Computed values

Formula, Symmetry, System, Method, Remark, "Equilibrium activation energy of diffusion by Ir vacancies, from its most stable site (Ir-rich) [eV]", "Equilibrium activation energy of diffusion by Ir vacancies, from its most stable site (O-rich) [eV]"
tetragonal iridium oxide, "P42/mnm, No. 136", "Y impurity, rich limits from the elemental reference phases or the onset of spontaneous vacancy formation, neglecting secondary compound phases", optB86b-vdW on r²SCAN geometries, the same calculation in r2SCAN missed its lab check; this route is in doubt, 7.21, 4.37